Simulation summary

crystal; case; theory; remark; result
Ga2O3 in the amorphous state; O atom (bonded to 3 Ga at 1.87 to 1.91 Å) (the higher in coupling of 2 such), undefected host, quenched structure no. 7; r²SCAN; "such values missed their lab check; a learned potential made the glass"; "nuclear quadrupole coupling constant C_Q of ¹⁷O 7.03 MHz; EFG tensor asymmetry 0.18"
amorphous gallium zinc oxide with an atomic Ga:Zn ratio of 1:1; "O atom (bonded to 2 Ga and 1 Zn; 2.16 Å from the defect) at interstitial H (charge +1; as a hydroxyl; nearest metals Ga at 2.4 Å, Zn at 2.6 Å, Ga at 2.7 Å, Zn at 2.9 Å and Ga at 3.1 Å)"; HSE06 on r2SCAN geometries; "such values missed their lab check; a learned potential made the glass; the sign means little, as η is near 1"; nuclear quadrupole coupling constant C_Q of ¹⁷O 3.16 MHz
amorphous gallium zinc oxide with an atomic Ga:Zn ratio of 2:1; "O atom (bonded to 2 Ga and 1 Zn; 3.08 Å from the defect) at an O vacancy (charge +2; the missing O was bonded to 3 Ga; nearest metals Ga at 2.0 Å, Ga at 2.5 Å, Ga at 3.1 Å, Ga at 3.5 Å and Ga at 3.5 Å)"; LAK on r2SCAN geometries; "such values missed their lab check; a learned potential made the glass"; nuclear quadrupole coupling constant C_Q of ¹⁷O 5.58 MHz
amorphous gallium zinc oxide with an atomic Ga:Zn ratio of 1:2; "O atom (neighbours Zn at 1.95 Å (which has 3 O), Zn at 1.96 Å (4 O), Zn at 1.98 Å (5 O), Zn at 1.99 Å (4 O); 2.65 Å from the defect) at an O vacancy (charge 0; the missing O was bonded to 1 Ga and 3 Zn; nearest metals Zn at 1.4 Å, Ga at 1.7 Å, Zn at 1.9 Å, Zn at 2.4 Å and Zn at 3.4 Å)"; HSE06 on r2SCAN geometries; "such values missed their lab check; a learned potential made the glass"; "nuclear quadrupole coupling constant C_Q of ¹⁷O -2.56 MHz; EFG tensor asymmetry 0.35"
amorphous indium zinc oxide with an atomic In:Zn ratio of 2:1; "O atom (bonded to 3 In and 1 Zn; 2.68 Å from the defect) at interstitial H (charge -1; as a hydroxyl; nearest metals In at 2.4 Å, In at 2.5 Å, In at 2.6 Å, Zn at 2.6 Å and In at 2.9 Å)"; LAK on r2SCAN geometries; "such values missed their lab check; a learned potential made the glass; the structure isn't a minimum in HSE06; it may ionize in a larger cell; metals trap two of the electrons, and in HSE06 such forms are almost never as stable as charge +1; includes a lasting rearrangement of the glass; the sign means little, as η is near 1"; nuclear quadrupole coupling constant C_Q of ¹⁷O -2.62 MHz
amorphous In-Ga-Zn-O (In:Ga:Zn = 1:2:1); "O atom (bonded to 1 In, 1 Ga and 2 Zn; to 1 In, 1 Ga and 1 Zn without the defect; 3.02 Å from the defect) at an O vacancy with one H 3.9 Å away (charge -1; as H on metal; the missing O was bonded to 1 In and 2 Ga; the metals nearest to the vacant site are In at 1.4 Å, Ga at 1.7 Å, Zn at 2.2 Å, Ga at 2.8 Å and Zn at 3.6 Å)"; HSE06 on r2SCAN geometries; "such values missed their lab check; a learned potential made the glass; metals trap two of the electrons, and in HSE06 such forms are almost never as stable as charge +1"; nuclear quadrupole coupling constant C_Q of ¹⁷O 2.35 MHz
amorphous indium gallium oxide with an atomic In:Ga ratio of 1:1; "O atom (bonded to 1 In and 3 Ga; 3.38 Å from the defect) at an O vacancy holding two H (charge 0; as two H on metals; the missing O was bonded to 3 In and 1 Ga; nearest metals In at 1.9 Å, In at 2.1 Å, Ga at 2.4 Å, In at 2.5 Å and In at 3.9 Å)"; HSE06 on r2SCAN geometries; "such values missed their lab check; a learned potential made the glass"; nuclear quadrupole coupling constant C_Q of ¹⁷O 3.61 MHz
amorphous In-Zn oxide (In:Zn = 1:2); "O atom (bonded to 2 In and 2 Zn; 3.43 Å from the defect) at an O vacancy holding two H (charge 0; as two H on metals; the missing O was bonded to 2 In and 1 Zn; nearest metals Zn at 1.8 Å, In at 1.9 Å, In at 2.4 Å, In at 3.1 Å and Zn at 3.6 Å)"; LAK on r2SCAN geometries; "such values missed their lab check; a learned potential made the glass"; nuclear quadrupole coupling constant C_Q of ¹⁷O 1.58 MHz
amorphous In-Ga-Zn-O (In:Ga:Zn = 1:4:1); "O atom (bonded to 2 Ga and 1 Zn; 3.28 Å from the defect) at an O vacancy (charge +2; the missing O was bonded to 2 Ga and 1 Zn; nearest metals Zn at 2.0 Å, Ga at 2.4 Å, Ga at 3.0 Å, Zn at 3.5 Å and In at 3.6 Å)"; LAK on r2SCAN geometries; "such values missed their lab check; a learned potential made the glass"; nuclear quadrupole coupling constant C_Q of ¹⁷O 5.80 MHz
amorphous In-Ga oxide (In:Ga = 3:1); "O atom (bonded to 4 In; 2.88 Å from the defect) at interstitial H (charge -1; as a hydroxyl; nearest metals In at 2.5 Å, In at 2.5 Å, In at 2.6 Å, In at 2.8 Å and In at 3.2 Å)"; r²SCAN; "such values missed their lab check; a learned potential made the glass; metals trap two of the electrons, and in HSE06 such forms are almost never as stable as charge +1; includes a lasting rearrangement of the glass"; "nuclear quadrupole coupling constant C_Q of ¹⁷O -1.61 MHz; EFG tensor asymmetry 0.73"
amorphous indium gallium oxide with an atomic In:Ga ratio of 2:1; O atom (bonded to 1 In and 2 Ga at 1.83 to 2.16 Å), undefected host, quenched structure no. 7; HSE06 on r2SCAN geometries; "such values missed their lab check; a learned potential made the glass"; nuclear quadrupole coupling constant C_Q of ¹⁷O 2.36 MHz
amorphous In-Ga-Zn-O (In:Ga:Zn = 4:1:1); O atom (bonded to 3 In and 1 Ga at 1.87 to 2.54 Å), undefected host, quenched structure no. 7; r²SCAN; "such values missed their lab check; a learned potential made the glass"; "nuclear quadrupole coupling constant C_Q of ¹⁷O -2.70 MHz; EFG tensor asymmetry 0.70"
amorphous In-Ga-Zn-O (In:Ga:Zn = 2:3:1); "O atom (bonded to 2 In and 1 Ga; 3.53 Å from the defect) at an O vacancy holding one H (charge -1; as H on metal; the missing O was bonded to 2 In and 2 Ga; nearest metals In at 1.6 Å, In at 2.1 Å, Ga at 2.2 Å, Ga at 2.3 Å and Zn at 3.4 Å)"; HSE06 on r2SCAN geometries; "such values missed their lab check; a learned potential made the glass; metals trap two of the electrons, and in HSE06 such forms are almost never as stable as charge +1"; nuclear quadrupole coupling constant C_Q of ¹⁷O 4.23 MHz
amorphous In-Ga-Zn-O (In:Ga:Zn = 3:1:1); "O atom (bonded to 3 In and 1 Zn; 3.85 Å from the defect) at interstitial H (charge +1; as a hydroxyl; nearest metals In at 2.3 Å, In at 2.6 Å, In at 2.7 Å, In at 2.9 Å and In at 3.3 Å)"; LAK on r2SCAN geometries; "such values missed their lab check; a learned potential made the glass; includes a lasting rearrangement of the glass"; nuclear quadrupole coupling constant C_Q of ¹⁷O -1.43 MHz
InGaZnO4 in the amorphous state; "O atom (bonded to 1 Ga and 2 Zn; 3.12 Å from the defect) at an O vacancy (charge +2; the missing O was bonded to 4 Zn; nearest metals Zn at 2.3 Å, Zn at 2.4 Å, Zn at 2.4 Å, Zn at 3.3 Å and Zn at 3.4 Å)"; LAK on r2SCAN geometries; "such values missed their lab check; a learned potential made the glass"; nuclear quadrupole coupling constant C_Q of ¹⁷O 4.37 MHz
amorphous indium zinc oxide with an atomic In:Zn ratio of 1:3; O atom (bonded to 1 In and 3 Zn at 1.94 to 2.11 Å), undefected host, quenched structure no. 5; r²SCAN; "such values missed their lab check; a learned potential made the glass"; "nuclear quadrupole coupling constant C_Q of ¹⁷O 0.65 MHz; EFG tensor asymmetry 0.65"
amorphous In-Zn oxide (In:Zn = 1:5); "O atom (bonded to 2 In and 2 Zn; 2.63 Å from the defect) at an O vacancy (charge +2; the missing O was bonded to 2 In and 2 Zn; nearest metals In at 2.2 Å, Zn at 2.2 Å, In at 2.4 Å, Zn at 2.5 Å and Zn at 3.2 Å)"; r²SCAN; "such values missed their lab check; a learned potential made the glass; the structure isn't a minimum in HSE06"; "nuclear quadrupole coupling constant C_Q of ¹⁷O 2.72 MHz; EFG tensor asymmetry 0.85"
amorphous In-Zn oxide (In:Zn = 1:1); "O atom (bonded to 2 In and 2 Zn; 3.38 Å from the defect) at an O vacancy with one H 2.3 Å away (charge -1; as H on metal; the missing O was bonded to 1 In and 3 Zn; the metals nearest to the vacant site are In at 1.5 Å, Zn at 1.7 Å, Zn at 1.9 Å, Zn at 2.4 Å and Zn at 3.4 Å)"; HSE06 on r2SCAN geometries; "such values missed their lab check; a learned potential made the glass; it may ionize in a larger cell; metals trap two of the electrons, and in HSE06 such forms are almost never as stable as charge +1"; nuclear quadrupole coupling constant C_Q of ¹⁷O 2.92 MHz
amorphous In-Ga-Zn oxide (In:Ga:Zn = 2:1:3); "O atom (bonded to 1 In, 1 Ga and 1 Zn; 3.05 Å from the defect) at an O vacancy holding one H (charge +1; as H on metal; the missing O was bonded to 2 In, 1 Ga and 1 Zn; nearest metals Ga at 1.7 Å, In at 2.2 Å, In at 2.5 Å, Zn at 2.5 Å and Ga at 3.2 Å)"; HSE06 on r2SCAN geometries; "such values missed their lab check; a learned potential made the glass"; nuclear quadrupole coupling constant C_Q of ¹⁷O 4.50 MHz
amorphous In-Ga-Zn-O (In:Ga:Zn = 1:1:4); "O atom (bonded to 1 In, 1 Ga and 2 Zn; 3.49 Å from the defect) at interstitial H (charge +1; as a hydroxyl; nearest metals Zn at 2.4 Å, Zn at 2.4 Å, Zn at 2.4 Å, Zn at 2.6 Å and In at 2.7 Å)"; HSE06 on r2SCAN geometries; "such values missed their lab check; a learned potential made the glass; includes a lasting rearrangement of the glass"; nuclear quadrupole coupling constant C_Q of ¹⁷O 1.16 MHz
amorphous In-Ga-Zn-O (In:Ga:Zn = 3:2:1); "O atom (neighbours Zn at 2.00 Å (which has 3 O), Zn at 2.10 Å (4 O), In at 2.10 Å (4 O), In at 2.35 Å (5 O); 2.47 Å from the defect) at an O vacancy holding two H (charge 0; as two H on metals; the missing O was bonded to 1 In, 1 Ga and 1 Zn; nearest metals Ga at 1.8 Å, Zn at 1.9 Å, In at 2.2 Å, Ga at 3.2 Å and Ga at 3.5 Å)"; LAK on r2SCAN geometries; "such values missed their lab check; a learned potential made the glass; the sign means little, as η is near 1"; "nuclear quadrupole coupling constant C_Q of ¹⁷O 1.01 MHz; EFG tensor asymmetry 0.83"
amorphous In-Ga-Zn-O (In:Ga:Zn = 5:1:3); "O atom (bonded to 3 In and 1 Ga; to 2 In and 1 Ga without the defect; 3.52 Å from the defect) at interstitial H (charge -1; as a hydroxyl; nearest metals Zn at 2.6 Å, Zn at 2.6 Å, In at 2.6 Å, In at 2.6 Å and Ga at 2.7 Å)"; r²SCAN; "such values missed their lab check; a learned potential made the glass; metals trap two of the electrons, and in HSE06 such forms are almost never as stable as charge +1; includes a lasting rearrangement of the glass; the sign means little, as η is near 1"; "nuclear quadrupole coupling constant C_Q of ¹⁷O -2.92 MHz; EFG tensor asymmetry 0.90"
amorphous In-Ga-Zn-O (In:Ga:Zn = 1:1:2); "O atom (bonded to 1 In and 3 Zn; 3.07 Å from the defect) at an O vacancy holding one H (charge -1; as H on metal; the missing O was bonded to 2 In and 2 Zn; nearest metals Zn at 1.9 Å, In at 2.1 Å, Zn at 2.7 Å, In at 3.0 Å and Ga at 3.2 Å)"; HSE06 on r2SCAN geometries; "such values missed their lab check; a learned potential made the glass; metals trap two of the electrons, and in HSE06 such forms are almost never as stable as charge +1"; nuclear quadrupole coupling constant C_Q of ¹⁷O 3.15 MHz
amorphous In-Ga oxide (In:Ga = 1:2); O atom (bonded to 2 In and 1 Ga at 1.83 to 2.26 Å), defect-free, quenched sample 4; HSE06 on r2SCAN geometries; "such values missed their lab check; a learned potential made the glass"; nuclear quadrupole coupling constant C_Q of ¹⁷O 6.64 MHz